Computed values

1. alpha-quartz SiO2 (P3221), interstitial F, charge +1, atom: F with 1 O at 1.47 Å, part of the defect: r²SCAN (remark: metastable, as the same atoms form a lower defect; a lower, rearranged state exists) ground-state q$_{Bader}$(F) -0.15 e
2. amorphous InGaZnO4 (cooled at 270 K/ps), Ga atom (bonded to 4 O; 3.08 Å from the defect) (the higher in shift of 2 such) at an O vacancy holding two H (charge 0; as two H on metals; the missing O was bonded to 2 In and 2 Ga; nearest metals Ga at 1.8 Å, In at 2.1 Å, Ga at 2.4 Å, In at 2.5 Å and In at 3.6 Å): r²SCAN (remark: not checked against measurements; a learned potential made the glass; with the core hole its sign may differ) Ga 1s binding energy shift without final-state effects, relative to the Ga average in the defect-free film 0.21 eV, Ga 1s BE shift (initial state only, same atom, defective minus pristine) 0.05 eV